| compound | theory | remark | nearest Cu neighbor distance in the transition-state geometry of the most favorable hop [Å] | perpendicular height at the transition state for the most favourable hop, referenced to the clean surface's highest atom [Å] | Bader charge at the saddle point of the lowest-barrier hop [e] | magnitude of the adatom's Hirshfeld spin moment at the transition state of the lowest-barrier hop [μ_B] |
|---|---|---|---|---|---|---|
| single adatom of W on Cu(111) with one quarter of its top-layer sites taken by Pb | r²SCAN+rVV10 | functionals disagree on its spin; the added element's arrangement is assumed | 2.35 | 1.02 | 0.25 | 3.10 |